Calculated properties

At the transition-state theory on optB88-vdW//r²SCAN+rVV10 level, HfCl4 adsorbed on a full inhibitor layer of acetylacetone (enol) (bound by Hacac + OH* → C5H7O2* + H2O; 3.0 per nm²), less one molecule per cell, on hydroxylated m-ZrO2(-111) with 4.5 bridging OH/nm² (1.33 nm² periodic slab, gas held at 10 Pa) (remark: not checked against measurements; the reference layer relaxed to a lower form; with estimated vibrations) shows a common logarithm of the fraction of sites occupied by the intact molecule at equilibrium at 250 °C, disregarding reactions of 0.0. At the transition-state theory on rev-vdW-DF2//r²SCAN+rVV10 level, aniline adsorbed on 0.50 ML O/Mo(110) in the (2×1) phase (3-fold hollow sites) (1.12 nm² periodic slab, gas held at 10 Pa) (remark: not checked against measurements) shows a common logarithm of the fraction of sites occupied by the intact molecule at equilibrium at 250 °C, disregarding reactions of -3.0. At the transition-state theory on ωB97M-V//r²SCAN+rVV10 level, MoO2Br2 adsorbed on SiOCH model surface of methylated a-SiO2 (2.8 Si-CH3/nm², 1.4 OH/nm²) (1.45 nm² periodic slab, gas held at 10 Pa) (remark: not checked against measurements; one patch of a glass that a learned potential made; the slab may have a lower form) shows a common logarithm of the fraction of sites occupied by the intact molecule at equilibrium at 250 °C, disregarding reactions of -7.4. According to transition-state theory on rev-vdW-DF2//r²SCAN+rVV10, isopropoxodimethylaluminium adsorbed on a full inhibitor layer of (dimethylamino)trimethylsilane (bound by SiMe3(NMe2) → SiC5H14N* + ½ H2; 2.0 per nm²), less one molecule per cell, on bare W(110) surface (1.48 nm² periodic slab, gas held at 10 Pa) (remark: not checked against measurements; with estimated vibrations) has a common logarithm of the fraction of sites occupied by the intact molecule at equilibrium at 250 °C, disregarding reactions of 0.0. According to transition-state theory on HSE06-D3(BJ)//r²SCAN+rVV10, H2 adsorbed on a full inhibitor layer of pyrrole (bound by pyrrole + OH* → C4H4N* + H2O; 2.7 per nm²) on amorphous Al2O3 with 7.2 OH/nm² (1.11 nm² periodic slab, gas held at 10 Pa) (remark: r2SCAN+rVV10 missed its lab check on layers' densities and losses; one patch of a glass that a learned potential made; the slab has a lower form) has a common logarithm of the fraction of sites occupied by the intact molecule at equilibrium at 250 °C, disregarding reactions of -8.1. According to transition-state theory on optB88-vdW//r²SCAN+rVV10, Ge2H6 adsorbed on amorphous Si2N2O with 1.7 NH2, 3.4 OH and 3.4 NH per nm² (1.18 nm² cell, gas at 10 Pa) (remark: not checked against measurements; one patch of a glass that a learned potential made; the slab has a lower form) has a common logarithm of the fraction of sites occupied by the intact molecule at equilibrium at 250 °C, disregarding reactions of -7.2. At the transition-state theory on optB88-vdW//r²SCAN+rVV10 level, acetone adsorbed on bare Cu(111) surface (0.88 nm² periodic slab, gas held at 10 Pa) (remark: not checked against measurements) shows a common logarithm of the fraction of sites occupied by the intact molecule at equilibrium at 250 °C, disregarding reactions of -7.3. At the transition-state theory on r²SCAN+rVV10 level, RuO4 adsorbed on a full inhibitor layer of (dimethylamino)trimethylsilane (bound by SiMe3(NMe2) → SiC5H14N* + ½ H2; 1.9 per nm²), less one molecule per cell, on bare Ru(0001) (1.57 nm² cell, gas at 10 Pa) (remark: not checked against measurements; with estimated vibrations) shows a common logarithm of the fraction of sites occupied by the intact molecule at equilibrium at 250 °C, disregarding reactions of 0.0. According to transition-state theory on optB88-vdW//r²SCAN+rVV10, tricarbonyl(trimethylenemethane)ruthenium adsorbed on a full inhibitor layer of 3-hexyne (bound by hexyne + H* → C6H11*; 2.5 per nm²), less one molecule per cell, on amorphous HfO2 with 6.7 OH/nm² (1.19 nm² periodic slab, gas held at 10 Pa) (remark: not checked against measurements; one patch of a glass that a learned potential made; with estimated vibrations) has a common logarithm of the fraction of sites occupied by the intact molecule at equilibrium at 250 °C, disregarding reactions of -4.8. According to transition-state theory on HSE06-D3(BJ)//r²SCAN+rVV10, bis(ethylcyclopentadienyl)ruthenium adsorbed on a full inhibitor layer of dichlorodimethylsilane (bound by SiMe2Cl2 + H* → SiC2H6Cl* + HCl; 2.6 per nm²), less one molecule per cell, on NH2/NH-terminated amorphous Si3N4 (4.3 NH2/nm², 4.3 NH/nm²) (1.16 nm² periodic slab, gas held at 10 Pa) (remark: not checked against measurements; one patch of a glass that a learned potential made; the slab has a lower form; with estimated vibrations) has a common logarithm of the fraction of sites occupied by the intact molecule at equilibrium at 250 °C, disregarding reactions of -5.5. At the transition-state theory on r²SCAN+rVV10 level, HfCl4 adsorbed on a full inhibitor layer of acetic acid (bound by AcOH → C2H3O2* + ½ H2; 6.8 per nm²) on bare Co(0001) surface (1.47 nm² periodic slab, gas held at 10 Pa) (remark: not checked against measurements; with estimated vibrations) shows a common logarithm of the fraction of sites occupied by the intact molecule at equilibrium at 250 °C, disregarding reactions of -10.0. According to transition-state theory on r²SCAN+rVV10, (2,4-dimethylpentadienyl)(ethylcyclopentadienyl)ruthenium adsorbed on a full inhibitor layer of pyridine (bound by pyridine → C5H4N* + ½ H2; 4.5 per nm²), less one molecule per cell, on bare TiN(100) (1.78 nm² cell, gas at 10 Pa) (remark: not checked against measurements; its electronic state is in doubt; with estimated vibrations) has a common logarithm of the fraction of sites occupied by the intact molecule at equilibrium at 250 °C, disregarding reactions of -9.3. At the transition-state theory on r²SCAN+rVV10 level, bis(ethylcyclopentadienyl)ruthenium adsorbed on a full inhibitor layer of (dimethylamino)trimethylsilane (bound by SiMe3(NMe2) + H* → SiC3H9* + C2H7N; 3.9 per nm²) on amorphous Ta2O5 with 4.7 OH/nm² (1.27 nm² periodic slab, gas held at 10 Pa) (remark: not checked against measurements; crowded by its periodic images; one patch of a glass that a learned potential made; the slab has a lower form; with estimated vibrations) shows a common logarithm of the fraction of sites occupied by the intact molecule at equilibrium at 250 °C, disregarding reactions of -7.7.